Computed values

When Li3InMn4Sn4 in I4mm, tetragonal is calculated with HSE12s, the calculated band gap Eg is 0.00 eV. When Sc2Si3Ge in R-3m, rhombohedral is calculated with LDA, the E_form is -0.32 eV per atom. We ran PBEsol on Sr2PtH4 in I4/mmm, tetragonal and found that its calculated band gap Eg is 1.11 eV. When CdSnPAs in I212121, orthorhombic (biaxial ε∥ = +2%, (100) plane) is calculated with LDA, the ΔE vs. the undeformed cell is 4.602 meV per atom and the mean biaxial stress (tension positive) is 1.432 GPa. When LiPbAs in P4/nmm, tetragonal is calculated with PBEsol, the E_form is -0.34 eV per atom. When CaZn3SeTe3 in R3m, rhombohedral (biaxial ε∥ = -0.8%, (0001) plane) is calculated with MACE-MPA-0 (machine-learned potential), the ΔE vs. the undeformed cell is 0.932 meV per atom and the mean biaxial stress (tension positive) is -0.601 GPa. We ran PBEsol on Mo2Al2C in P63/mmc, hexagonal and found that its mean atomic volume is 14.3 Å³ per atom. When Hf2Nb2CN3 in Pmmm (on the lattice of Hf2Zr2CN3) is calculated with r2SCAN, the electronic density of states near the Fermi level (within about 0.2 eV) is 0.379 states/eV per atom.